Simulation summary

1. Li2PdSn2 [P-3m1], wavelength: 633, thickness: 10: GGA-PBEsol redness a* less yellowness b* 2
2. Li6Co7Al16 [Fm-3m], wavelength: 633, thickness: 10: GGA-PBEsol redness a* less yellowness b* 7
3. Ca2Al3Si [R-3m], wavelength: 633, thickness: 10: GGA-PBEsol redness a* less yellowness b* -3
4. Li3Cu2P2 [P3m1]: r²SCAN redness a* less yellowness b* 11
5. Li15Cu8As6 [R-3m], wavelength: 633, thickness: 10: r²SCAN redness a* less yellowness b* -5
6. Na2PdSn2 [I4_1/amd]: r²SCAN redness a* less yellowness b* 2
7. cubic SrNbO3: r²SCAN redness a* less yellowness b* -25
8. Sc2Ni2Sn [P4/mbm]: r²SCAN redness a* less yellowness b* 3